r2SCAN+rVV10 predicts that a Ti atom (in C6H15O3Ti; bonded to 3 O, and to 2 O of the surface) of the adsorbed product of the step O-Ti(OiPr)3* + H2O → O-Ti(OH)(OiPr)2* + iPrOH (earlier: Ti(OiPr)4 binds at O-H and loses OiPr as iPrOH) on amorphous InGaZnO4 surface with OH at an areal density of 6.9 nm⁻² (coverage 0.86 per nm²) (remark: one small patch, and a learned potential made the glass; the surface is metastable, as it has a lower form; the product may have lower forms) has a smallest bond length d(Ti–O) of 1.81 angstrom, a longest Ti–O bond of 2.06 angstrom, a min. Ti-O bond length (to surface) of 1.78 angstrom, a max. Ti-O bond length (adsorbate-substrate) of 2.00 angstrom and a z coordinate relative to the highest non-hydrogen atom of the slab without adsorbate of 0.0 angstrom.